Calculated properties

the reaction MoF5* + Al* → MoF4* + AlF* on Mo(110)
functional: harmonic transition-state theory on optB88-vdW//rev-vdW-DF2
remark: the same calculation in rev-vdW-DF2 missed its lab check on barriers; only an estimate, as no saddle converged
log10 k_fwd (s⁻¹ per site, unit coverages) at 200 °C: 9.1
log10 k_fwd (s⁻¹ per site, unit coverages) at 300 °C: 9.7
log10 k_fwd (s⁻¹ per site, unit coverages) at 400 °C: 10.2
log₁₀(k_−1/s⁻¹), reverse step, per site with θ = 1 for each reacting adsorbate, T = 300 °C: -2.4

surface reaction cyclo[CCHCH2CH(O)CHCH](ads) → cyclo[CCHCHCH(O)CHCH](ads) + H(ads) on Ru(10-15)
functional: harmonic transition-state theory on rev-vdW-DF2
remark: this method missed its lab check on barriers
log10 of the forward rate constant in s⁻¹ at 200 °C: 9.2
log10 of the forward rate constant in s⁻¹ at 300 °C: 9.9
log10 of the forward rate constant in s⁻¹ at 400 °C: 10.3
log₁₀(k_−1/s⁻¹), reverse step, per site with θ = 1 for each reacting adsorbate, T = 300 °C: 3.6

C4* (star) → CCC* + C* on Ir(111), star-C4: three bare carbon atoms around a fourth
functional: harmonic transition-state theory on optB88-vdW//rev-vdW-DF2
remark: the same calculation in rev-vdW-DF2 missed its lab check on barriers
log10 of the forward rate constant in s⁻¹ at 200 °C: 6.1
log10 of the forward rate constant in s⁻¹ at 300 °C: 7.4
log10 of the forward rate constant in s⁻¹ at 400 °C: 8.3
log₁₀(k_−1/s⁻¹), reverse step, per site with θ = 1 for each reacting adsorbate, T = 300 °C: 3.8

SiBrI2* → SiI2* + Br* on the Si-terminated tetragonal MoSi2(112) surface
functional: harmonic transition-state theory on rev-vdW-DF2
remark: this method missed its lab check on barriers; the surface itself rearranges
log10 of the forward rate constant in s⁻¹ at 200 °C: 7.7
log10 of the forward rate constant in s⁻¹ at 300 °C: 8.5
log10 of the forward rate constant in s⁻¹ at 400 °C: 9.1

*CHCHCHCHCHO → *CHCHCHCHCO + *H over Rh(111)
functional: harmonic transition-state theory on rev-vdW-DF2
remark: this method missed its lab check on barriers
log10 of the forward rate constant in s⁻¹ at 200 °C: 10.7
log10 of the forward rate constant in s⁻¹ at 300 °C: 11.1
log10 of the forward rate constant in s⁻¹ at 400 °C: 11.4
log₁₀(k_−1/s⁻¹), reverse step, per site with θ = 1 for each reacting adsorbate, T = 300 °C: 6.1

the reaction WOCl4* + Si* → WOCl3* + SiCl* on W(110)
functional: harmonic transition-state theory on r2SCAN+rVV10//rev-vdW-DF2
remark: the same calculation in rev-vdW-DF2 missed its lab check on barriers; the barrier may be far too high, as the path may not begin at the reactant's lowest pose
log10 k_fwd (s⁻¹ per site, unit coverages) at 200 °C: 4.0
log10 k_fwd (s⁻¹ per site, unit coverages) at 300 °C: 5.6
log10 k_fwd (s⁻¹ per site, unit coverages) at 400 °C: 6.7
log₁₀(k_−1/s⁻¹), reverse step, per site with θ = 1 for each reacting adsorbate, T = 300 °C: 0.7